## an In vacancy near the interface of Al2O3 on In-terminated InP(001), 9.4 Å into the InP from interface 2, the lower cation-terminated (001) face of InP against Al2O3, at a site bonded to 4 P
HSE06 results
remark: one site in one model; a metastable level; the defect moves or rebonds away from this site; this method missed its lab check; includes rebonding
defect level above the InP VBM for a change of charge from 0 to -1 with atoms frozen in the initial-state geometry: 1.58 eV
relaxation energy after the vertical transition from charge 0 to -1: 0.28 eV
defect level above the InP VBM for a change of charge from -1 to 0 with atoms frozen in the initial-state geometry: 1.03 eV
relaxation energy after the vertical transition from charge -1 to 0: 0.28 eV
mass-weighted distortion ΔQ (0/-1): 5.0 amu^½ Å